Computed values

formula, space group, case, functional, remark, result
monoclinic GeGa4Se7, Pc, "neutral Se vacancy defect (site 6 of 7), 48-atom cell, from the pure elements", r2SCAN, -, energy of formation 2.04 eV
tetragonal MnRh2S4, I41/amd, "Pd dopant on a Rh site, 1 in 8", PBEsol, doubtful, total spin moment per cell 0.184 μB; largest on-site spin moment 3.488 μB
SrCuBi, P63/mmc, "(11-20) surface, 6.9 Å film", LDA, doubtful: it includes the strain energy of another functional's geometry, γ_surf 0.92 J/m²
monoclinic ZrSnS2Te2, Pm, -, r²SCAN+D3(BJ), -, a-axis length 6.487 Å; lattice parameter b 3.798 Å; unit cell dimension c 6.836 Å; D_calc 5.219 g cm⁻³; average nearest-neighbor distance 2.663 Å; interaxial angle β in the conventional cell 91.07 °
Ca2In2S5, P-3m1, "sheet, 2 layers", rVV10, -, CBM depth below vacuum 5.23 eV
tetragonal Cr3Al4(100) surface, I4/mmm, 6.0 Å film, PBEsol+DMFT, -, largest screened d-shell local moment in the paramagnetic phase 4.226 μB; maximum equal-time d-shell moment 4.328 μB
8H-ZnS, -, "Ru dopant on a Zn site (site 2 of 4), 1 in 24", HSE06, -, theoretical energy separation between the highest filled and lowest empty states 0.769 eV; total spin moment per cell 2 μB; largest on-site spin moment 1.378 μB
IrPd2Te6, P-31m, -, HISS, -, electronic density of states near the Fermi level (within about 0.4 eV) 0.261 states/eV per atom